formula, symmetry, case, theory, average volume per atom [Å3/atom]
In2AlP2As, No. 156, biaxially strained by -0.8% in the (0001) plane, HSE, 24.4
B2AsSb, No. 160, -, r²SCAN, 15.9